Simulation summary

tetragonal Co-Ni-Li compound CoNi₁₂Li₃ in P4/mmm was studied in r2SCAN, where its density of states within about 0.4 eV of the Fermi level equals 0.847 states/eV per atom, its spin polarisation near the Fermi level equals -64.02 %, its shear modulus (Hill average) equals 74.43 GPa, its Young's modulus (Hill average) equals 193.5 GPa, its elastic constant C11 equals 214.5 GPa and its elastic constant C12 equals 134.8 GPa.